Relaxed structures from a DFT study of Se on N's site in GaAl7N8 (Cm)

They can include metastable forms and reference structures, such as a clean host or a free molecule. Learned potentials proposed many of the starting structures, and made any amorphous part.

A periodic cell (Al28Ga4N31Se, charge +1), relaxed in r2SCAN with forces of up to 0.25 eV/Å left:
64
Lattice="-5.0094 -6.2314 -5.3961 5.0094 -6.2314 5.3961 -5.0098 -6.2314 5.3975" pbc="T T T"
Al -5.03 -7.818 -2.72
Al -2.639 -6.231 -2.145
N -4.382 -9.338 -1.838
Al -2.494 -9.342 -1.799
N -4.483 -6.231 -1.842
Al -2.495 -3.119 -1.799
Ga -5.032 -9.374 -0.022
N -1.908 -9.405 0.011
N -6.958 -9.334 -0.007
Al 0.004 -9.343 0.008
Al -4.994 -6.231 0.007
Se -1.895 -6.231 -0.01
N -1.908 -3.057 0.011
Al 0.004 -3.12 0.008
Al -7.52 -10.884 0.849
N -4.399 -10.942 0.91
Al -2.512 -10.949 0.895
N 0.613 -10.876 0.91
N 0.683 -7.858 0.948
N -4.459 -7.792 0.948
N 0.683 -4.605 0.949
N 0.613 -1.587 0.91
Al -2.627 -8.072 1.073
Al -2.627 -4.389 1.073
N -6.912 -14.043 2.632
N -6.912 -10.882 2.632
Al -5.005 -14.01 2.687
N -1.902 -14.035 2.683
Al -5.005 -10.915 2.687
N -1.902 -10.889 2.682
Al -0.021 -10.876 2.677
Al -5.035 -7.79 2.741
Al 0.007 -7.798 2.704
Al 0.007 -4.664 2.704
N -1.905 -7.837 2.759
N -1.904 -4.626 2.759
N -4.311 -12.462 3.508
N -4.431 -15.561 3.603
Al -2.528 -15.538 3.631
Al -2.426 -12.462 3.559
N -4.431 -9.364 3.603
Al -2.528 -9.387 3.631
N 0.627 -9.355 3.558
N -4.383 -6.231 3.556
Al -2.494 -6.231 3.592
N 0.574 -6.231 3.589
Al 2.481 -6.231 3.599
Ga -4.593 -12.462 5.393
N -1.914 -12.463 5.406
N -1.948 -9.36 5.389
Ga -0.022 -9.319 5.374
N -1.913 -6.231 5.391
Al -0.01 -6.231 5.39
N 3.058 -6.231 5.385
Al -2.51 -7.809 6.245
Al -2.442 -14.045 6.341
Al -2.442 -10.881 6.341
N 0.55 -10.902 6.344
N 0.61 -7.752 6.306
Al 2.498 -7.744 6.291
N -1.901 -14.014 8.132
N -1.901 -10.91 8.131
Al -0.026 -10.904 8.138
Ga -0.004 -12.463 10.787

A periodic cell (Al28Ga4N31Se, charge -1), relaxed in r2SCAN with forces of up to 0.28 eV/Å left:
64
Lattice="-5.0094 -6.2314 -5.3961 5.0094 -6.2314 5.3961 -5.0098 -6.2314 5.3975" pbc="T T T"
Al -5.012 -7.808 -2.689
Al -2.58 -6.251 -2.095
N -4.36 -9.337 -1.819
Al -2.459 -9.341 -1.816
N -4.416 -6.25 -1.82
Al -2.462 -3.112 -1.764
N -1.794 -9.39 -0.106
Ga -0.033 -12.431 0.023
Ga -4.987 -9.375 0.034
N -6.935 -9.334 0.014
N -1.976 -12.382 0.053
Se -1.932 -6.332 0.078
Al -0.02 -3.115 0.06
N -1.924 -3.045 0.057
N -4.485 -11.019 0.904
Al -7.485 -10.89 0.872
N 0.656 -10.866 0.922
N -4.525 -7.729 0.944
N 0.6 -1.575 0.934
Al -2.569 -10.758 1.039
N 0.729 -7.856 0.953
N 0.669 -4.61 0.973
Al -2.623 -4.41 1.073
Al -2.7 -8.321 1.222
N -6.895 -14.047 2.592
N -1.888 -14.051 2.703
Al -4.994 -14.02 2.677
N -6.907 -10.888 2.668
Al -4.996 -10.9 2.695
Al 0.034 -10.904 2.697
Al 0.048 -7.781 2.713
Al 0.022 -4.666 2.734
N -1.786 -11.021 2.771
Al -5.018 -7.806 2.754
N -1.798 -7.73 2.814
N -1.889 -4.616 2.766
Al -2.587 -9.403 3.407
N -4.317 -12.471 3.523
N -4.379 -15.564 3.581
Al -2.495 -15.546 3.646
Al -2.421 -12.496 3.597
N 0.665 -9.357 3.56
N -4.383 -6.225 3.575
Al -2.481 -6.22 3.603
N 0.622 -6.216 3.602
Al 2.51 -6.196 3.644
N -4.531 -9.377 3.688
N -1.992 -9.362 5.304
Ga -0.061 -9.324 5.345
Al -4.962 -15.571 5.392
Ga -4.64 -12.469 5.412
N -1.919 -12.461 5.422
Al 0.007 -12.442 5.397
Al -0.027 -6.265 5.373
N -1.926 -6.233 5.399
Al -2.525 -7.822 6.206
Al -2.456 -10.868 6.302
N 0.548 -10.887 6.336
N 0.606 -7.77 6.297
Al 2.495 -7.707 6.31
Al -2.402 -14.032 6.366
N -1.89 -10.908 8.092
Al -0.017 -10.902 8.131
N -1.894 -13.997 8.172

A periodic cell (Al28Ga4N31Se, atomic moments summing to 0.4 μB), relaxed in r2SCAN with forces of up to 0.34 eV/Å left:
64
Lattice="-5.0094 -6.2314 -5.3961 5.0094 -6.2314 5.3961 -5.0098 -6.2314 5.3975" pbc="T T T"
Al -5.024 -7.815 -2.714
Al -2.611 -6.246 -2.115
N -4.376 -9.341 -1.838
Al -2.48 -9.344 -1.819
N -4.456 -6.242 -1.84
Al -2.484 -3.119 -1.79
N -1.846 -9.409 -0.067
N -1.97 -12.423 0.017
Ga -0.023 -12.448 0.001
Ga -5.023 -9.374 -0.008
N -6.956 -9.337 -0.006
Se -1.93 -6.31 0.043
Al -4.997 -6.225 -0.002
N -1.919 -3.057 0.025
Al -0.011 -3.121 0.023
N -4.443 -10.975 0.902
Al -7.508 -10.888 0.858
N 0.631 -10.872 0.909
N 0.706 -7.858 0.944
N -4.504 -7.766 0.938
N 0.67 -4.611 0.948
N 0.602 -1.583 0.911
Al -2.539 -10.856 0.952
Al -2.624 -4.414 1.059
Al -2.682 -8.251 1.17
N -6.908 -14.047 2.602
N -6.913 -10.89 2.649
Al -5.005 -14.017 2.676
N -1.898 -14.043 2.684
N -1.847 -10.959 2.718
Al -5.007 -10.909 2.687
Al 0.004 -10.89 2.68
Al -5.037 -7.797 2.74
Al 0.027 -7.787 2.702
Al 0.01 -4.667 2.707
N -1.844 -7.776 2.792
N -1.9 -4.62 2.754
N -4.32 -12.468 3.508
Al -2.559 -9.389 3.51
N -4.41 -15.565 3.583
Al -2.519 -15.542 3.627
Al -2.429 -12.481 3.572
N -4.482 -9.369 3.636
N 0.643 -9.356 3.552
N -4.387 -6.229 3.56
Al -2.489 -6.224 3.59
N 0.597 -6.221 3.591
Al 2.492 -6.211 3.616
N -1.978 -9.363 5.332
Al -4.986 -15.572 5.391
Ga -4.634 -12.47 5.394
N -1.915 -12.464 5.404
Ga -0.048 -9.322 5.352
N -1.922 -6.229 5.389
Al -0.019 -6.246 5.377
Al -2.521 -7.816 6.215
Al -2.424 -14.038 6.345
Al -2.455 -10.877 6.308
N 0.546 -10.894 6.331
N 0.603 -7.762 6.295
Al 2.492 -7.73 6.293
N -1.906 -14.006 8.147
N -1.9 -10.91 8.098
Al -0.025 -10.905 8.124

A periodic cell (Al28Ga4N31Se, charge +1), relaxed in r2SCAN with forces of up to 0.22 eV/Å left:
64
Lattice="-5.0094 -6.2314 -5.3961 5.0094 -6.2314 5.3961 -5.0098 -6.2314 5.3975" pbc="T T T"
Al -5.012 -7.779 -2.7
N -4.383 -9.344 -1.88
Al -2.512 -9.34 -1.846
Al -2.508 -6.218 -1.794
Al -2.479 -3.122 -1.79
N -4.422 -6.253 -1.732
Ga -4.942 -9.298 -0.055
N -6.885 -9.308 -0.028
N -1.967 -9.311 -0.024
N -1.958 -6.221 0.008
Ga -0.013 -6.181 0.004
Al 0.001 -3.153 0.013
N -1.9 -3.119 0.013
Al -5.008 -6.249 0.058
Al -7.016 -10.91 0.9
N -4.444 -10.931 0.913
Al -2.508 -10.895 0.901
Se 0.673 -10.899 0.911
N -4.387 -7.765 0.932
Al -2.519 -7.763 0.922
N 0.61 -7.768 0.908
Al -2.513 -4.666 0.914
N 0.622 -4.643 0.928
N 0.613 -1.637 0.917
N -6.916 -13.997 2.693
Al -5.018 -13.979 2.661
N -1.894 -14.013 2.698
N -1.969 -10.897 2.738
Al -5.018 -7.818 2.671
N -1.891 -7.799 2.698
Al 0 -7.797 2.693
N -1.91 -4.666 2.706
Al -0.011 -4.67 2.69
N -6.822 -10.906 2.751
Al -4.937 -10.903 2.752
Al -0.127 -10.902 3.025
N -4.421 -15.532 3.54
N -4.382 -6.264 3.502
Al 2.475 -6.231 3.549
Al -2.505 -15.569 3.59
N -4.382 -12.476 3.575
Al -2.509 -12.488 3.62
N -4.415 -9.33 3.616
Al -2.533 -9.315 3.615
N 0.624 -9.324 3.619
Al -2.475 -6.235 3.592
N 0.597 -6.229 3.554
Al -5.132 -15.309 5.234
Ga -5.14 -6.498 5.23
Al 0.081 -6.269 5.349
N -1.899 -12.459 5.41
N -1.954 -9.345 5.404
N -1.812 -6.275 5.367
N 2.981 -6.253 5.371
Ga -0.01 -9.326 5.45
Al -2.5 -14.022 6.293
Al -2.5 -10.906 6.304
N 0.608 -10.933 6.327
Al -2.499 -7.777 6.292
N 0.628 -7.751 6.32
Al 2.494 -7.814 6.315
N -1.906 -14.029 8.09
N -1.892 -10.905 8.098
Al 0.002 -10.902 8.101

A periodic cell (Al28Ga4N31Se, charge -1), relaxed in r2SCAN with forces of up to 0.32 eV/Å left:
64
Lattice="-5.0094 -6.2314 -5.3961 5.0094 -6.2314 5.3961 -5.0098 -6.2314 5.3975" pbc="T T T"
Al -4.966 -7.782 -2.693
N -4.373 -9.35 -1.825
Al -2.501 -9.334 -1.818
Al -2.516 -6.216 -1.766
Al -2.49 -3.108 -1.783
N -4.428 -6.242 -1.71
Al -0.12 -9.15 -0.128
N -2.661 -12.325 0.025
N -6.927 -9.297 -0.038
N -1.985 -9.285 0.011
Ga -4.993 -9.229 -0.031
N -1.959 -6.214 0.033
Ga -0.014 -6.18 0.018
N -1.936 -3.142 0.022
Al -0.009 -3.056 0.037
Se 0.645 -11.067 0.822
Al -6.909 -10.928 0.899
N 0.592 -7.794 0.888
Al -2.522 -4.661 0.934
N 0.619 -4.62 0.904
N -4.625 -10.809 1.001
Al -2.648 -10.799 0.959
N -4.41 -7.731 0.966
Al -2.538 -7.739 0.952
N 0.811 -1.72 1.049
Al -4.997 -13.983 2.692
N -1.864 -13.986 2.682
N -1.971 -10.871 2.746
N -1.875 -7.81 2.702
Al 0.001 -7.798 2.677
N -1.871 -4.622 2.7
Al 0.006 -4.648 2.674
N -6.871 -13.986 2.758
N -6.867 -10.906 2.783
Al -4.989 -10.867 2.82
Al -5.032 -7.758 2.756
Al -0.109 -10.904 2.954
N -4.215 -6.203 3.409
N 0.562 -6.225 3.462
N -4.41 -15.53 3.566
Al -2.499 -15.547 3.574
N -4.374 -12.454 3.583
Al -2.498 -12.468 3.609
N -4.399 -9.319 3.64
Al -2.525 -9.299 3.643
N 0.623 -9.33 3.589
Al -2.379 -6.213 3.611
Al 2.47 -6.225 3.586
Ga -5.194 -6.767 5.107
N -1.913 -12.452 5.412
N -1.913 -9.358 5.406
Ga 0.012 -9.335 5.437
N -1.682 -6.285 5.371
Al 0.322 -6.237 5.369
Al -0.013 -12.46 5.47
Al -2.528 -14.021 6.285
Al -2.502 -10.886 6.314
N 0.606 -10.928 6.322
Al -2.384 -7.769 6.319
Al 2.523 -7.748 6.262
N 0.614 -7.819 6.368
N -1.943 -14.027 8.062
N -1.871 -10.898 8.111
Al 0.041 -10.901 8.109

A periodic cell (Al28Ga4N31Se, atomic moments summing to 0.6 μB), relaxed in r2SCAN with forces of up to 0.25 eV/Å left:
64
Lattice="-5.0094 -6.2314 -5.3961 5.0094 -6.2314 5.3961 -5.0098 -6.2314 5.3975" pbc="T T T"
Al -4.997 -7.773 -2.669
N -4.381 -9.338 -1.831
Al -2.51 -9.325 -1.821
Al -2.508 -6.21 -1.772
Al -2.481 -3.103 -1.781
N -4.418 -6.243 -1.701
N -2.125 -12.438 -0.001
N -6.905 -9.306 -0.018
Ga -4.959 -9.286 -0.012
N -1.97 -9.291 -0.002
N -1.961 -6.214 0.029
Ga -0.015 -6.164 0.014
N -1.931 -3.127 0.029
Al -0.01 -3.07 -0.004
Al -5.014 -6.238 0.086
Se 0.624 -11.006 0.846
Al -7.072 -10.911 0.906
N -4.455 -10.912 0.934
Al -2.518 -10.872 0.923
Al -2.535 -7.752 0.946
N 0.602 -7.767 0.904
Al -2.519 -4.66 0.933
N 0.613 -4.608 0.914
N -4.408 -7.754 0.977
N 0.692 -1.656 1.017
N -6.894 -13.984 2.727
Al -5.009 -13.97 2.679
N -1.886 -14 2.708
N -1.949 -10.888 2.749
N -1.877 -7.792 2.709
Al 0.007 -7.787 2.692
N -1.883 -4.639 2.71
Al 0.003 -4.641 2.686
N -6.841 -10.898 2.758
Al -4.95 -10.899 2.755
Al -5.033 -7.79 2.763
Al -0.102 -10.903 2.992
N -4.302 -6.191 3.446
N 0.587 -6.213 3.544
Al -2.501 -15.558 3.594
N -4.414 -15.515 3.553
N -4.378 -12.463 3.584
Al -2.502 -12.47 3.624
N -4.381 -9.361 3.602
Al -2.517 -9.313 3.624
N 0.626 -9.321 3.604
Al -2.444 -6.212 3.598
Al 2.469 -6.219 3.562
Ga -5.219 -6.713 5.113
Al -5.126 -15.333 5.257
N -1.906 -12.446 5.418
N -1.937 -9.334 5.411
Ga -0.001 -9.32 5.442
N -1.785 -6.267 5.378
Al 0.111 -6.249 5.36
Al -2.513 -14.012 6.291
Al -2.508 -10.884 6.308
N 0.602 -10.914 6.328
Al -2.468 -7.767 6.318
N 0.62 -7.751 6.333
Al 2.491 -7.796 6.316
N -1.941 -14.018 8.074
N -1.893 -10.887 8.106
Al 0.01 -10.879 8.104

A periodic cell (Al28Ga4N31Se, charge +1), relaxed in r2SCAN with forces of up to 0.21 eV/Å left:
64
Lattice="-5.0094 -6.2314 -5.3961 5.0094 -6.2314 5.3961 -5.0098 -6.2314 5.3975" pbc="T T T"
Al -5.007 -7.783 -2.688
N -4.383 -9.346 -1.851
Al -2.493 -9.327 -1.858
Al -7.533 -9.39 -1.817
N -4.333 -6.272 -1.772
Al -2.444 -6.273 -1.76
Al -2.417 -3.072 -1.755
N -1.908 -9.321 -0.064
N -6.968 -9.331 -0.023
Ga -5.038 -9.31 -0.031
Al -4.997 -6.237 0.003
N -1.956 -6.23 0.035
Ga -0.031 -6.233 0.043
N -1.901 -3.113 0.041
Al -0.022 -3.109 0.046
Al -2.64 -10.897 0.578
Al -7.442 -10.908 0.852
N -4.474 -10.933 0.884
N 0.7 -10.873 0.865
N -4.393 -7.765 0.923
Al -2.508 -7.797 0.911
N 0.598 -7.836 0.927
Al -2.52 -4.667 0.912
N 0.616 -4.642 0.919
N 0.6 -1.567 0.927
N -1.905 -14.077 2.709
N -6.897 -14.01 2.693
Al -5.025 -14.044 2.683
N -6.955 -10.907 2.707
Al -5.013 -10.906 2.703
Se -1.83 -10.898 2.696
Al 0.496 -10.902 2.702
Al -5.027 -7.757 2.685
Al 0.002 -7.796 2.71
N -1.904 -7.738 2.711
N -1.894 -4.667 2.692
Al 0.002 -4.669 2.696
N -4.386 -6.223 3.549
Al 2.489 -6.249 3.536
N -4.42 -15.584 3.584
N -4.455 -12.491 3.582
N -4.492 -9.315 3.621
N 0.712 -9.297 3.591
Al -2.496 -6.185 3.584
N 0.592 -6.227 3.582
Al -2.621 -12.735 3.759
Al -2.649 -9.071 3.754
N 3.046 -6.255 5.326
Al -5.001 -15.588 5.386
Ga -0.002 -9.34 5.392
Al -0.017 -6.259 5.372
N -1.902 -6.245 5.378
N -1.91 -12.505 5.453
N -1.965 -9.304 5.451
Al -2.519 -14.054 6.339
Al -2.508 -10.907 6.296
N 0.595 -10.933 6.31
Al 2.498 -7.783 6.304
Al -2.517 -7.747 6.337
N 0.613 -7.75 6.318
N -1.888 -14.019 8.088
N -1.908 -10.908 8.086
Al -0.013 -10.906 8.089
Ga -0.004 -12.448 10.781

A periodic cell (Al28Ga4N31Se, charge -1), relaxed in r2SCAN with forces of up to 0.36 eV/Å left:
64
Lattice="-5.0094 -6.2314 -5.3961 5.0094 -6.2314 5.3961 -5.0098 -6.2314 5.3975" pbc="T T T"
Al -5.028 -7.743 -2.717
N -4.472 -9.277 -1.898
Al -2.554 -9.531 -1.757
Al -7.498 -9.379 -1.798
N -4.343 -6.253 -1.783
Al -2.451 -6.298 -1.761
Al -2.424 -3.03 -1.755
Ga -9.999 -12.449 -0.007
N -6.954 -9.313 0.003
Ga -5.007 -9.332 -0.044
N -1.799 -9.203 0.001
Al -4.987 -6.231 -0.008
N -1.947 -6.21 0.035
N -1.892 -3.119 0.042
Ga -0.023 -6.238 0.06
Al -0.014 -3.092 0.055
Al -2.715 -10.885 0.274
Al -7.408 -10.9 0.882
N -4.546 -10.938 0.946
N 0.733 -10.863 0.867
N -4.395 -7.755 0.929
Al -2.496 -7.775 0.918
N 0.652 -7.814 0.934
Al -2.491 -4.661 0.909
N 0.632 -4.634 0.918
N 0.638 -1.57 0.927
Se -1.88 -10.887 2.564
N -6.921 -14.074 2.733
Al -5.051 -14.064 2.705
N -1.921 -14.067 2.713
N -6.962 -10.899 2.743
Al -5.031 -10.901 2.734
Al 0.455 -10.893 2.692
Al -0.009 -7.81 2.689
Al -5.049 -7.725 2.7
N -1.915 -7.731 2.713
N -1.884 -4.661 2.695
Al 0.022 -4.661 2.721
N -4.349 -6.207 3.547
N -4.377 -15.586 3.585
N -4.467 -12.495 3.597
N -4.501 -9.297 3.631
N 0.702 -9.3 3.58
N 0.506 -6.273 3.557
Al -2.466 -6.182 3.601
Al 2.436 -6.027 3.634
Al -2.622 -12.698 3.717
Al -2.648 -9.09 3.711
Al -4.963 -15.561 5.394
N -1.894 -12.495 5.399
N -1.956 -9.296 5.4
Ga 0.003 -9.337 5.383
N 3.136 -6.352 5.39
N -1.902 -6.252 5.404
Al -0.008 -6.245 5.373
Al -2.482 -10.899 6.242
N 0.646 -10.928 6.273
N 0.607 -7.755 6.329
Al 2.503 -7.796 6.317
Al -2.481 -14.013 6.362
Al -2.496 -7.775 6.364
N -1.788 -10.898 7.919
N -1.908 -13.941 8.128
Al 0.043 -10.897 8.053

A periodic cell (Al28Ga4N31Se, atomic moments summing to 0.4 μB), relaxed in r2SCAN with forces of up to 0.26 eV/Å left:
64
Lattice="-5.0094 -6.2314 -5.3961 5.0094 -6.2314 5.3961 -5.0098 -6.2314 5.3975" pbc="T T T"
Al -5.021 -7.787 -2.672
Al -2.503 -9.322 -1.885
Al -7.535 -9.408 -1.814
N -4.394 -9.355 -1.849
N -4.347 -6.268 -1.772
Al -2.456 -6.278 -1.794
Al -2.399 -3.084 -1.752
N -1.902 -9.322 -0.093
N -6.859 -12.411 0.018
N -6.962 -9.327 -0.019
Ga -5.029 -9.318 -0.023
Al -4.993 -6.238 0.008
N -1.956 -6.232 0
Ga -0.031 -6.237 0.03
Al -0.024 -3.107 0.044
N -1.906 -3.127 0.056
Al -2.608 -10.888 0.607
Al -7.446 -10.892 0.868
N -4.442 -10.926 0.887
N 0.689 -10.871 0.867
N -4.386 -7.767 0.927
Al -2.493 -7.799 0.89
N 0.621 -7.836 0.908
Al -2.509 -4.692 0.93
N 0.61 -4.649 0.922
N 0.556 -1.569 0.959
N -6.923 -14.011 2.64
N -1.84 -7.735 2.63
N -1.914 -14.08 2.724
Al -5.046 -14.044 2.662
N -6.952 -10.909 2.706
Al -5.011 -10.915 2.698
Al 0.448 -10.897 2.704
Al -5.022 -7.759 2.7
Al 0.025 -7.797 2.693
N -1.91 -4.708 2.72
Al -0.015 -4.688 2.704
Se -1.869 -10.819 2.752
N -4.43 -6.191 3.538
Al 2.5 -6.248 3.547
N -4.425 -15.577 3.574
N -4.458 -12.503 3.57
N -4.54 -9.341 3.613
N 0.733 -9.298 3.585
Al -2.525 -6.282 3.64
N 0.611 -6.233 3.584
Al -2.618 -12.717 3.748
Al -2.702 -8.887 3.855
N 3.048 -6.253 5.344
Al -4.999 -15.585 5.374
N -1.904 -12.514 5.45
Ga 0.015 -9.352 5.389
Ga -5.009 -6.23 5.381
Al 0.007 -6.248 5.377
N -1.908 -9.367 5.487
Al -2.547 -7.749 6.222
Al -2.508 -14.053 6.336
Al -2.505 -10.922 6.3
N 0.615 -10.945 6.312
N 0.629 -7.752 6.312
Al 2.509 -7.79 6.314
N -1.888 -14.019 8.09
N -1.916 -10.913 8.088
Al -0.023 -10.892 8.076

A periodic cell (Al56Ga8N63Se, charge +1), relaxed in r2SCAN with forces of up to 0.11 eV/Å left:
128
Lattice="-10.0192 -6.2314 0.0014 10.0192 -6.2314 -0.0014 -0.0004 -6.2314 10.7936" pbc="T T T"
N -1.974 -6.224 0
N 3.113 -6.226 0.003
Al 5.017 -6.223 0.002
Al -0.001 -3.159 0.006
N -1.914 -3.121 0.006
Ga 5.008 -3.126 -0.001
Al -2.491 -10.899 0.911
Se 0.697 -10.901 0.917
Al 3.02 -10.915 0.907
Al -7.494 -7.794 0.901
N -4.391 -7.774 0.94
Al -2.52 -7.778 0.926
N 0.617 -7.764 0.916
Al 2.522 -7.781 0.899
Al 7.5 -7.804 0.924
N 5.627 -7.741 0.941
N -4.448 -4.706 0.925
Al -2.521 -4.669 0.912
Al 2.513 -4.678 0.911
N 5.636 -4.706 0.928
N 0.62 -4.643 0.937
N 0.622 -1.652 0.925
Al 0.002 -14.024 2.71
Al -5.011 -10.907 2.707
N -1.958 -10.9 2.747
N -6.919 -7.778 2.702
Al -5.019 -7.782 2.711
N -1.893 -7.802 2.705
Al 0.004 -7.79 2.706
N 3.1 -7.793 2.699
Al 5 -7.792 2.711
N 8.125 -7.783 2.704
N -1.909 -4.669 2.701
Al -0.002 -4.672 2.708
N 3.11 -4.678 2.702
N 3.202 -10.91 2.757
Al -4.932 -4.677 2.765
Al -0.125 -10.905 3.037
Al -2.527 -12.483 3.62
Al 2.51 -12.458 3.608
Al 2.537 -9.352 3.611
Al -7.5 -9.348 3.601
N -4.44 -9.341 3.603
Al -2.552 -9.326 3.615
N 0.632 -9.326 3.617
N 5.629 -9.33 3.612
Al 7.525 -9.339 3.604
N -4.355 -6.25 3.578
Al -2.467 -6.239 3.61
N 0.589 -6.231 3.598
Al 2.494 -6.231 3.595
N 5.612 -6.238 3.566
N 0.622 -3.118 3.561
N 0.597 -12.488 3.662
N -1.904 -12.462 5.407
Al 0.002 -12.485 5.446
N 3.061 -12.462 5.404
Ga 5.011 -12.463 5.404
N -6.915 -9.349 5.402
Al -5.014 -9.347 5.405
N -1.96 -9.347 5.402
Ga -0.008 -9.326 5.444
N 3.116 -9.348 5.407
Al 5.02 -9.347 5.405
N 8.07 -9.345 5.402
N -1.893 -6.233 5.408
Al 0.011 -6.228 5.399
N 3.048 -6.23 5.396
Ga 4.997 -6.23 5.404
Ga 0.002 -3.122 5.397
Al -2.507 -14.018 6.304
N 0.628 -13.998 6.315
Al 2.517 -14.025 6.303
Al -7.512 -10.901 6.307
N -4.398 -10.872 6.319
Al -2.508 -10.907 6.308
N 0.614 -10.937 6.327
Al 2.512 -10.902 6.307
N 5.63 -10.872 6.322
Al 7.522 -10.908 6.301
N -4.395 -7.822 6.32
Al -2.506 -7.785 6.304
Al 2.518 -7.793 6.302
N 5.624 -7.821 6.319
N 0.628 -7.749 6.316
N 0.616 -4.706 6.323
N -1.892 -14.017 8.093
Al 0.005 -13.994 8.057
N 3.116 -14.021 8.095
N -6.907 -10.901 8.105
Al -5.003 -10.904 8.094
N -1.887 -10.908 8.096
Al 0.008 -10.905 8.101
N 3.106 -10.902 8.099
Al 5 -10.904 8.092
N 8.118 -10.908 8.102
Al -5.01 -7.789 8.09
N -1.891 -7.783 8.094
Al 0.006 -7.809 8.062
N 3.116 -7.799 8.093
Al 5.009 -7.792 8.089
Al -0.002 -4.673 8.093
N 0.598 -15.542 8.941
N -4.359 -9.345 8.932
N 0.638 -6.26 8.903
Al -2.523 -15.575 8.966
Al 2.511 -15.571 8.986
Al -7.479 -12.471 8.988
N -4.393 -12.466 8.971
Al -2.499 -12.462 8.978
N 0.623 -12.461 8.96
Al 2.526 -12.463 8.995
N 5.586 -12.462 8.988
Al 7.474 -12.465 8.964
Al -2.471 -9.347 8.983
N 0.589 -9.348 9.001
Al 2.5 -9.348 8.991
N 5.616 -9.348 8.951
Al -0.115 -15.301 10.628
Ga -0.118 -6.511 10.629
N -1.953 -15.545 10.774
N 3.136 -15.542 10.768
N -6.822 -12.513 10.766
Al -4.934 -12.512 10.762
N 8.01 -12.489 10.772
Ga -0.013 -12.413 10.792
N 3.058 -9.356 10.791
Ga -4.942 -9.294 10.756

A periodic cell (Al56Ga8N63Se, charge -1), relaxed in r2SCAN with forces of up to 0.20 eV/Å left:
128
Lattice="-10.0192 -6.2314 0.0014 10.0192 -6.2314 -0.0014 -0.0004 -6.2314 10.7936" pbc="T T T"
N 3.185 -6.217 0.007
Al 5.295 -6.195 0.013
N 7.481 -6.149 0.018
N -1.941 -3.162 0.012
Se 0.533 -11.105 0.8
Al 2.865 -10.937 0.889
Al -2.568 -10.828 0.945
Al -7.441 -7.804 0.925
Al -2.502 -7.761 0.922
N 0.647 -7.785 0.915
Al 2.573 -7.757 0.889
Al 7.511 -7.784 0.884
N -4.369 -7.744 0.945
N -4.408 -4.719 0.93
Al -2.503 -4.68 0.912
Al 2.55 -4.674 0.89
N 0.637 -4.635 0.915
N 5.6 -7.809 0.975
N 5.562 -4.586 0.999
N 0.777 -1.739 1.059
Al -5.042 -10.877 2.735
N 3.18 -10.905 2.729
Al -9.984 -7.796 2.716
N -6.856 -7.766 2.735
Al -4.98 -7.771 2.723
N -1.88 -7.79 2.707
Al 0.023 -7.789 2.697
N 3.099 -7.784 2.715
Al 4.996 -7.792 2.716
N 8.144 -7.773 2.691
Al -4.942 -4.669 2.738
N -1.881 -4.662 2.699
Al 0.031 -4.656 2.692
N 3.088 -4.665 2.72
N -1.955 -10.879 2.761
Al -0.108 -10.914 2.974
Al -2.523 -12.473 3.599
Al 2.52 -12.458 3.605
Al -7.503 -9.33 3.601
N -4.424 -9.326 3.627
Al -2.541 -9.318 3.62
N 0.633 -9.339 3.591
Al 2.534 -9.347 3.601
N 5.63 -9.334 3.613
Al 7.534 -9.329 3.586
N -4.337 -6.224 3.578
Al -2.449 -6.218 3.606
N 0.59 -6.231 3.599
Al 2.491 -6.222 3.602
N 5.61 -6.225 3.565
N 0.626 -3.117 3.593
N 0.611 -12.477 3.667
Ga 0.004 -15.576 5.401
Ga -5.015 -12.455 5.407
N -1.896 -12.459 5.397
Al 0.01 -12.476 5.436
N 3.07 -12.45 5.402
Ga 5.02 -12.448 5.402
N -6.912 -9.343 5.405
Al -5.015 -9.338 5.407
N -1.949 -9.34 5.396
Ga 0.001 -9.32 5.436
N 3.119 -9.34 5.398
Al 5.028 -9.337 5.401
N 8.072 -9.338 5.394
N -1.886 -6.224 5.402
Al 0.021 -6.227 5.411
N 3.054 -6.227 5.404
Al -2.488 -14.014 6.3
N 0.636 -13.985 6.314
Al 2.526 -14.016 6.305
Al -7.506 -10.895 6.316
N -4.376 -10.864 6.312
Al -2.487 -10.899 6.303
N 0.621 -10.936 6.314
Al 2.516 -10.893 6.305
N 5.644 -10.855 6.311
Al 7.537 -10.902 6.306
N -4.401 -7.817 6.301
Al -2.513 -7.779 6.288
N 0.62 -7.759 6.324
Al 2.509 -7.787 6.317
N 5.646 -7.812 6.31
N 0.625 -4.686 6.301
N -1.927 -7.788 8.049
Al -4.975 -14.024 8.087
N -1.871 -14.013 8.089
Al 0.032 -13.988 8.064
N 3.118 -14.022 8.091
Al -9.98 -10.907 8.087
N -6.845 -10.874 8.091
Al -4.966 -10.889 8.092
N -1.868 -10.905 8.089
Al 0.037 -10.905 8.1
N 3.119 -10.892 8.083
Al 5.005 -10.896 8.08
N 8.15 -10.908 8.098
Al -5.007 -7.783 8.08
Al -0.01 -7.775 8.131
N 3.168 -7.805 8.082
N 0.785 -6.201 8.77
N 0.614 -15.533 8.941
N 5.564 -12.454 8.91
N -4.353 -9.334 8.94
N 5.652 -9.346 8.945
Al -2.49 -15.582 8.974
Al 2.525 -15.573 8.982
Al -7.423 -12.459 8.962
N -4.367 -12.46 8.971
Al -2.473 -12.455 8.98
N 0.657 -12.462 8.956
Al 2.583 -12.453 9.018
Al 7.476 -12.468 8.974
N 0.633 -9.374 8.97
Al -2.459 -9.334 8.989
Al 2.519 -9.341 8.982
Ga -0.22 -6.838 10.45
Al -0.082 -15.348 10.651
N 3.105 -15.569 10.777
Ga -5.012 -15.549 10.786
N -1.938 -15.517 10.782
N -6.796 -12.509 10.763
Al -4.923 -12.49 10.769
N -1.942 -12.459 10.79
Ga 0.025 -12.412 10.79
Ga -4.956 -9.325 10.773
Al -0.002 -9.308 10.786
N 3.086 -9.343 10.77
